First-principles data

| Formula | Space group | System | Functional | Remark | Result |
|---|---|---|---|---|---|
| Si | - | substitutional In impurity adjacent to an interstitial Ni atom, charge 0, spin 1/2, about Cs symmetry, nucleus: Si with 4 Si at 2.34 to 2.36 Å, 4.51 Å from the atom with the most spin, mean of 2 alike | DD-PBE0 on HSE06 geometries | rough, as it's sensitive to the k-mesh; the isotropic part lacks core polarization | ²⁹Si isotropic hyperfine coupling constant -3.88 MHz; anisotropic part b of the silicon-29 hyperfine interaction (where A∥ = a + 2b) -2.45 MHz |
| IrO2 adsorbed on Ir(100) | - | - | detailed balance with unit sticking on RPBE//rev-vdW-DF2 | the same calculation in rev-vdW-DF2 missed its lab check on binding energies | log10 of the desorption rate constant in s⁻¹ at 200 °C -21.2; log10 of the desorption rate constant in s⁻¹ at 300 °C -14.4; log10 of the desorption rate constant in s⁻¹ at 400 °C -9.6 |
| TiN(111) capped by a complete NH layer occupying the next N layer's sites | - | reaction N-Ti(C5H5)(NMe2)2* + NH3 → N-Ti(C5H5)(NH2)(NMe2)* + HNMe2 (co-reactant's ligand exchange; following N-H* + TiCp(NMe2)3 → N-Ti(C5H5)(NMe2)2* + HNMe2; the grafted Ti is bonded to one N of the surface), 0.93 nm² simulation cell | r²SCAN+rVV10 | - | ΔE$_{ZPE}$ of the intrinsic activation barrier (adsorbed state → TS) -0.10 eV; ZPE correction to the transition state energy, referenced to the separated reactants -0.05 eV; zero-point energy correction to the adsorption energy before reaction 0.05 eV; difference in zero-point energy between the separated products and the separated reactants (products minus reactants) 0.01 eV |
| bare Cu(100) surface | - | C atom (bonded to 3 H and C; one of 2 alike) of intact adsorbed iPrOH, surface concentration Γ = 0.99 nm⁻² | r²SCAN on r²SCAN+rVV10 geometries | the hole is probably overscreened in this small cell | Bader atomic charge q(C) in the core-hole final state, hole charge counted -1.10 e; number of electrons gained by the adsorbate on core-hole formation from Bader analysis, which overestimates the charge transfer 0.37 |
| m-HfO$_{2}$(001), aminated, with bridging NH$_{2}$ and bridging OH densities of 3.8 and 3.8 per nm² respectively | - | band of the twist of NH2 bonded to two Hf (mixed with the wag of NH2 bonded to two Hf; one mode per cell) at the reacting site after the step N-H* + HfCl4 → N-HfCl3* + HCl, slab model with a cell area of 1.1 nm² | rev-vdW-DF2 | not checked against measurements; the product may have lower forms | integrated IR absorption intensity per cell, polarised along the surface normal 1.6 km/mol |
| ferroelectric LiNbO$_{3}$ | - | K-on-Nb substitution, each chemical potential set to the energy per atom of the pure element | r²SCAN with HSE06 band edges | not converged with the cell's size; not checked against measurements | defect formation energy at mid-gap 10.16 eV; favoured charge state with the Fermi energy at the middle of the band gap -4 e |
| stibnite (Sb$_{2}$S$_{3}$) | - | Be-on-Sb substitution, Wyckoff position 4c, coordinated by 6 S at an average distance of 2.84 Å | DD-RSH-CAM | this method missed its lab check | highest stable charge q 1 e; lower limit of the stable charge states -1 e |
| elementary step Rh(hfac)* + O* → Rh(CF$_{3}$C(O)CC(CF$_{3}$)O)* + OH* on the Rh(100) surface | - | hfac: hexafluoroacetylacetonate | r²SCAN+rVV10//rev-vdW-DF2 | the same calculation in rev-vdW-DF2 missed its lab check; a bond is so stretched that an adsorbate may be little more than its pieces; the barrier may be too low, as DFT didn't follow the whole path | E$_{TS}$ − E$_{IS}$, with the reactants adsorbed separately as the initial state 1.26 eV |
| W(110) slab with a p(2×1) array of O adatoms in threefold-coordinated hollows (½ monolayer) | - | C atom (in C6H18N3Ti; bonded to 3 H and N; one of 6 alike) of the adsorbed product of the step Ti(NMe2)4 → Ti(NMe2)3* + NMe2*, surface concentration Γ = 0.88 nm⁻² | RPBE ΔSCF on r²SCAN+rVV10 geometries | not checked against measurements; the product may have lower forms | core-level C 1s binding-energy shift (relative to C bonded to 3 H and N in gaseous Ti(NMe2)4, a mean over 8 such atoms, after adding the adsorbate-free surface's work function) -0.67 eV |
| (0001) face of wurtzite-structure ZnO after hydroxylation, carrying 5.6 OH bridges per nm² | - | surface O atom (bonded to H and 2 Zn; 0.1 Å above the adsorbate-free surface's top heavy atom; one of 2 alike) beside the adsorbed product of the step O-H* + Hf(NMe2)4 → O-Hf(NMe2)3* + HNMe2, surface concentration Γ = 0.92 nm⁻² | r²SCAN ΔSCF on r²SCAN+rVV10 geometries | its lab check passed, but had no case like this; the slab has an unscreened polarization field; the slab's own field lowers the top's lines by roughly 0.2 eV against the substrate's; the product may have lower forms | O 1s BE (vs. E$_{vac}$ of the adsorbate-free surface, one-point calibration to experiment) 534.02 eV; oxygen 1s core-electron binding energy shift (ΔCEBE) from the same level in the substrate 0.75 eV; initial-state part of BE(O 1s) − BE(substrate O 1s) -0.21 eV |
| cubic (zinc blende) ZnO with 4.17 cation% substitutional Na and compensating O vacancies (2.08% of O sites) | - | fully relaxed, single Zn$_{46}$Na$_{2}$O$_{47}$ SQS | r²SCAN | not checked against measurements | unit-cell edge length a 4.575 angstrom |
| a-InGaZnO (In:Ga:Zn = 2:2:1) | - | O atom (of a hydroxyl; neighbours In at 2.09 Å (which has 5 O), In at 2.28 Å (6 O); H at 0.977 Å; 0.98 Å from the defect) at interstitial H (charge +1; as a hydroxyl; nearest metals In at 2.4 Å, In at 2.6 Å, Ga at 2.7 Å, In at 3.1 Å and In at 3.3 Å) | LAK with a full core hole on r²SCAN geometries | such values missed their lab check; a learned potential made the glass; includes a lasting rearrangement of the glass | change in oxygen K-edge X-ray absorption onset energy from that of the same atom without the defect 1.63 eV; O K-edge XAS spectral centroid relative to that of the same atom in the absence of the defect 1.07 eV |
| hexagonal La$_{2}$O$_{3}$ | P$\bar{3}$m1, No. 164 | Si-on-La substitution adjacent to a Sr-on-La substitution, charge +1, spin 1/2, about C1 symmetry, nucleus: La with 7 O at 2.35 to 2.70 Å, 2.7 Å from the atom with the most spin | PBEsol on HSE06 geometries | a lower, rearranged state exists; the isotropic part lacks core polarization | A$_{iso}$(¹³⁹La) -11.1 MHz; anisotropic HF constant b of ¹³⁹La (defined by A∥ = a + 2b) -1.70 MHz |
| rhombohedral LaAlO$_{3}$ | R$\bar{3}$c, No. 167 | Hf-on-Al substitution adjacent to a Sr-on-La substitution, q = 0 | r²SCAN | such values missed their lab check | O 1s binding energy shift relative to defect-free bulk in the initial-state approximation (single atom 1.6 Å from the defect centre) 0.25 eV; O 1s binding energy shift relative to defect-free bulk in the initial-state approximation (single atom 1.8 Å from the defect centre) 0.33 eV; O 1s binding energy shift relative to defect-free bulk in the initial-state approximation (single atom 1.9 Å from the defect centre) 0.38 eV; O 1s binding energy shift relative to defect-free bulk in the initial-state approximation (single atom 3.0 Å from the defect centre) -0.19 eV; initial-state contribution to the O 1s XPS binding-energy shift from the pristine crystal, averaged over 2 atoms 3.1 Å from the defect centre -0.11 eV; O 1s binding energy shift relative to defect-free bulk in the initial-state approximation (single atom 3.2 Å from the defect centre) 0.36 eV |
| In-on-Hf substitutional defect near the amorphous HfO$_{2}$/amorphous In$_{3}$GaZn$_{2}$O$_{8}$ heterointerface | - | 5.7 Å from interface 1 into the amorphous HfO$_{2}$ layer, 6 O neighbours, Fermi level at the valence-band maximum of amorphous In$_{3}$GaZn$_{2}$O$_{8}$, elemental references tetragonal In and hcp Hf | HISS | one site in one model; a hybrid's energy for a metal is a doubtful reference; not checked against measurements | formation energy of the defect with charge q = 0 8.87 eV; formation energy of the defect with charge q = -1 9.11 eV |
| F/Si$_{0.5}$Ge$_{0.5}$(100)-(2×1) at a coverage of one F on each dimer atom | - | etch step F2(g) → F (on a further Si) + F (on the site's own Si), with the surface's Ge-Si and Si-Ge parted (the first reaction of F2 near the Si-Si back bond of (*Ge)(*Si)SiF2; once the site has reacted with 1 F2), at a site with one Si that starts bonded to F at 1.59, F at 1.59, Si at 2.34 and Ge at 2.38 Å, 1.22 nm² cell | r²SCAN+rVV10 | not checked against measurements; one random arrangement of the alloy | reactant adsorption energy (negative if bound) -0.19 eV; energy of the product state with respect to the non-interacting reactants -7.21 eV |